First-principles data

At the harmonic transition-state theory on RPBE//rev-vdW-DF2 level, bond cleavage in SiH<sub>2</sub>Cl<sub>2</sub>* yielding SiH<sub>2</sub>Cl* and Cl* on the Ni/Si-terminated (111) facet of NiSi decorated with Si adatoms at 2.6 nm⁻² (surface cell area 1.16 nm²) shows a log10 of the backward rate constant in s⁻¹ (300 °C, per site at unit coverages) of -2.0 and a log10 of the reaction probability per collision from the gas (300 °C) of -14.1.
At the harmonic transition-state theory on optB88-vdW//rev-vdW-DF2 level, the surface reaction between RhCl(PF3)2* and BH2* giving Rh(PF3)2* and BH2Cl* on rhodium (211) (remark: the same calculation in rev-vdW-DF2 missed its lab check on barriers; the barrier may be far too high, as the path may not begin at the reactant's lowest pose; the path may not begin at the reactant's pose; only an estimate, as no saddle converged; further bonds break past the saddle) shows a log10 of the backward rate constant in s⁻¹ (300 °C, per site at unit coverages) of 7.5.
At the harmonic transition-state theory on optB88-vdW//rev-vdW-DF2 level, the reaction MoO(acac)2(OH)* → MoO2(acac)2* + H* on Mo(321) (acac: acetylacetonate) (remark: the same calculation in rev-vdW-DF2 missed its lab check on barriers; a lower minimum than the products' lies just after the saddle) shows a log10 of the backward rate constant in s⁻¹ (300 °C, per site at unit coverages) of 7.5.
At the harmonic transition-state theory on rev-vdW-DF2 level, SiHSiH* dissociation to 2 SiH* on Ru(10-11) (remark: this method missed its lab check on barriers) shows a log10 of the backward rate constant in s⁻¹ (300 °C, per site at unit coverages) of 6.0.
According to harmonic transition-state theory on r2SCAN+rVV10//rev-vdW-DF2, the reaction Si2H6* → 2 SiH3* on Si-terminated C54-TiSi2(111) precovered with 4.4 CH3CH(CH3)O per nm² (1.36 nm² cell) (remark: the same calculation in rev-vdW-DF2 missed its lab check on clean surfaces' barriers; the surface itself rearranges; an adsorbed state may be short-lived; the layer has a lower arrangement that the search missed; counts from the reactant's rearranged layer; the top may be too high, as its layer is in a higher form than the reactant's; the search may have missed a lower arrangement of the layer; only an estimate, as no saddle converged) has a log10 of the backward rate constant in s⁻¹ (300 °C, per site at unit coverages) of 8.7.
According to harmonic transition-state theory on RPBE//rev-vdW-DF2, the decomposition Si<sub>2</sub>H<sub>6</sub>* → SiH<sub>3</sub>SiH<sub>2</sub>* + H* over Ni-terminated δ-Ni<sub>2</sub>Si(100), indexed with b < a < c (remark: a bond is so stretched that an adsorbate may be little more than its pieces; it probably has a faster way to split) has a log10 of the backward rate constant in s⁻¹ (300 °C, per site at unit coverages) of 11.9.
At the harmonic transition-state theory on optB88-vdW//rev-vdW-DF2 level, the β-Mo<sub>2</sub>N(001) surface reaction MoO(NH)Cl<sub>3</sub>(ad) + H(ad) → MoO(NH)Cl<sub>2</sub>(ad) + HCl(ad) (Mo/N termination) (remark: the same calculation in rev-vdW-DF2 missed its lab check on barriers; a lower minimum than the products' lies just after the saddle; a much lower path may exist; only an estimate, as no saddle converged) shows a log10 of the backward rate constant in s⁻¹ (300 °C, per site at unit coverages) of 5.7.
According to harmonic transition-state theory on rev-vdW-DF2, the surface dissociation step H<sub>2</sub>(ad) → 2 H(ad) on iridium(111) with a pre-existing fluorine coverage of 7.8 atoms per nm² (surface cell area 1.03 nm²) (remark: this method missed its lab check on clean surfaces' barriers) has a log10 of the backward rate constant in s⁻¹ (300 °C, per site at unit coverages) of 11.3 and a log10 of the reaction probability per collision from the gas (300 °C, if the layer doesn't block it) of 0.0.
According to harmonic transition-state theory on optB88-vdW//rev-vdW-DF2, the reaction SiHCl* → SiH* + Cl* on Si-terminated tetragonal WSi2(112) (remark: the same calculation in rev-vdW-DF2 missed its lab check on barriers; a lower minimum than the products' lies just after the saddle) has a log10 of the backward rate constant in s⁻¹ (300 °C, per site at unit coverages) of 7.4.
According to harmonic transition-state theory on r2SCAN+rVV10//rev-vdW-DF2, SiH<sub>2</sub>F* → SiHF* + H* on the Si-terminated NbSi<sub>2</sub>(10-12) surface (remark: the same calculation in rev-vdW-DF2 missed its lab check on barriers; the surface itself rearranges; further bonds break past the saddle) has a log10 of the backward rate constant in s⁻¹ (300 °C, per site at unit coverages) of 8.5.
According to harmonic transition-state theory on r2SCAN+rVV10//rev-vdW-DF2, the dissociation of adsorbed Ti(CH<sub>2</sub>)Cl<sub>3</sub> into adsorbed TiCl<sub>3</sub> and CH<sub>2</sub> on the Al-terminated Al<sub>3</sub>Ti(110) surface (remark: the same calculation in rev-vdW-DF2 missed its lab check on barriers; may include the slab's own magnetism) has a log10 of the backward rate constant in s⁻¹ (300 °C, per site at unit coverages) of 6.0.
According to harmonic transition-state theory on r2SCAN+rVV10//rev-vdW-DF2, the reaction SiCl2N(C(CH3)(NCH3))(CH3)* → SiClN(C(CH3)(NCH3))(CH3)* + Cl* on Sc/Si-terminated ScSi(010) (axes c < a < b) (remark: the same calculation in rev-vdW-DF2 missed its lab check on barriers; the program warned about an electronic state) has a log10 of the backward rate constant in s⁻¹ (300 °C, per site at unit coverages) of 0.8.